[r2SCAN+rVV10] Rb2ZnSe2 (space group Ibam): dNN(Zn–Se) = 2.50 angstrom, dNN(Rb–Se) = 3.46 angstrom
[r²SCAN] hexagonal Cr4GeAsN2 (space group P-6m2): dNN(Cr–N) = 2.00 angstrom, dNN(Cr–As) = 2.51 angstrom, dNN(Cr–Ge) = 2.67 angstrom
[r2SCAN+U+rVV10] monoclinic FeTl2Br2F2 (space group C2/m): dNN(Fe–F) = 1.94 angstrom, dNN(Tl–F) = 2.65 angstrom, dNN(Fe–Br) = 2.73 angstrom
[r2SCAN+U] K2Cu2OsO6 (space group R-3m): dNN(Os–O) = 1.86 angstrom, dNN(Cu–O) = 1.87 angstrom, dNN(K–O) = 2.79 angstrom
[r²SCAN] monoclinic Pt5Ge2 (space group C2/c): dNN(Pt–Ge) = 2.47 angstrom
[r²SCAN] hexagonal Ga3FeSc2 (space group P6_3/mmc): dNN(Fe–Ga) = 2.57 angstrom, dNN(Sc–Ga) = 2.94 angstrom
[r²SCAN] orthorhombic PtCaP2O7 (space group Imma): dNN(P–O) = 1.48 angstrom, dNN(Pt–O) = 2.04 angstrom, dNN(Ca–O) = 2.27 angstrom
[r²SCAN] tetragonal GaIn6Ca (space group P4/mmm): dNN(In–Ga) = 3.13 angstrom, smallest indium–indium separation d_min = 3.21 angstrom, dNN(Ca–In) = 3.36 angstrom
[r²SCAN] tetragonal Au5AgPd4 (space group P4/mmm): dNN(Pd–Au) = 2.76 angstrom, dNN(Ag–Au) = 2.83 angstrom
[r²SCAN] tetragonal Ca5Ge3O (space group I4/mcm): dNN(Ca–O) = 2.19 angstrom, smallest germanium–germanium separation d_min = 2.48 angstrom, dNN(Ca–Ge) = 3.13 angstrom
[r²SCAN] orthorhombic W6NbTa (space group Cmmm): smallest tungsten–tungsten separation d_min = 2.76 angstrom, dNN(Nb–W) = 2.77 angstrom, dNN(Ta–W) = 2.77 angstrom
[r2SCAN+rVV10] trigonal MnAc6Ge2S14 (space group P3): dNN(Ge–S) = 2.18 angstrom, dNN(Mn–S) = 2.65 angstrom, dNN(Ac–S) = 2.95 angstrom
[r²SCAN] tetragonal Tl3Pr5 (space group I4/mcm): smallest praseodymium–praseodymium separation d_min = 3.18 angstrom, smallest thallium–thallium separation d_min = 3.18 angstrom, dNN(Pr–Tl) = 3.28 angstrom
[r²SCAN] monoclinic MnNiNaTe3 (space group P2_1/m): dNN(Ni–Te) = 2.54 angstrom, dNN(Mn–Te) = 2.73 angstrom, dNN(Na–Te) = 3.21 angstrom
[r²SCAN] monoclinic Pd7Gd3P4 (space group C2/m): dNN(Pd–P) = 2.44 angstrom, dNN(Gd–P) = 2.94 angstrom
[r²SCAN] rhombohedral Ir3Hf2Mg2 (space group R-3m): dNN(Hf–Ir) = 2.68 angstrom, dNN(Mg–Ir) = 2.70 angstrom
[r²SCAN] VAl13 (space group C2/m): smallest aluminum–aluminum separation d_min = 2.58 angstrom, dNN(V–Al) = 2.61 angstrom
[r²SCAN] rhombohedral SnZn16Sc2 (space group R3m): smallest zinc–zinc separation d_min = 2.47 angstrom, dNN(Zn–Sn) = 2.66 angstrom, dNN(Sc–Zn) = 2.93 angstrom
[r2SCAN+rVV10] monoclinic Tl3Br7F (space group Cm): dNN(Tl–F) = 2.35 angstrom, dNN(Tl–Br) = 2.68 angstrom
[r2SCAN+rVV10] NaTl2InCl4 (space group P2/m): dNN(Na–Cl) = 2.87 angstrom, dNN(In–Cl) = 3.08 angstrom, dNN(Tl–Cl) = 3.10 angstrom
[r2SCAN+rVV10] monoclinic IrCaBr6 (space group C2/m): dNN(Ir–Br) = 2.45 angstrom, dNN(Ca–Br) = 2.86 angstrom
[r2SCAN+rVV10] monoclinic Sc2OCl2 (space group C2/m): dNN(Sc–O) = 2.04 angstrom, dNN(Sc–Cl) = 2.58 angstrom
[r²SCAN] rhombohedral Bi2S3O12 (space group R-3c): dNN(S–O) = 1.47 angstrom, dNN(Bi–O) = 2.30 angstrom
[r²SCAN] cubic CoFeCrSi (space group F-43m): dNN(Cr–Co) = 2.41 angstrom, dNN(Cr–Fe) = 2.41 angstrom, dNN(Fe–Si) = 2.41 angstrom
[r²SCAN] tetragonal AgCoHf4 (space group P4/mmm): dNN(Hf–Co) = 2.76 angstrom, dNN(Hf–Ag) = 3.01 angstrom
[r2SCAN+rVV10] orthorhombic InCaSb (space group Cmcm): smallest indium–indium separation d_min = 2.80 angstrom, dNN(In–Sb) = 2.91 angstrom, dNN(Ca–Sb) = 3.17 angstrom
[r2SCAN+rVV10] orthorhombic BiGe2Te4 (space group Cmcm): dNN(Ge–Te) = 2.80 angstrom, dNN(Bi–Te) = 2.99 angstrom
[r²SCAN] Cs2RbCoH6 (space group Fm-3m): dNN(Co–H) = 1.57 angstrom, dNN(Rb–H) = 2.81 angstrom, dNN(Cs–H) = 3.16 angstrom
[r2SCAN+rVV10] rhombohedral CrCe3Rb4S8 (space group R-3m): dNN(Cr–S) = 2.61 angstrom, dNN(Ce–S) = 2.82 angstrom, dNN(Rb–S) = 3.27 angstrom
[r²SCAN] monoclinic Ir2LaCa3 (space group C2/m): smallest iridium–iridium separation d_min = 2.78 angstrom, dNN(Ca–Ir) = 2.93 angstrom, dNN(La–Ir) = 2.99 angstrom
[r²SCAN] VCo6Si (space group P4/mmm): smallest cobalt–cobalt separation d_min = 2.45 angstrom, dNN(Co–Si) = 2.47 angstrom, dNN(V–Co) = 2.47 angstrom
[r²SCAN] monoclinic ReN2 (space group P2_1/c): smallest nitrogen–nitrogen separation d_min = 1.38 angstrom, dNN(Re–N) = 2.04 angstrom